Computed values

rhombohedral Li$_{2}$ReO$_{3}$ (No. 167) by DFT-r2SCAN => formation energy per atom -1.8 eV atom⁻¹
cubic KSrCeBiO$_{6}$ (No. 216) by DFT-r2SCAN => net spin moment 0.0 μB/atom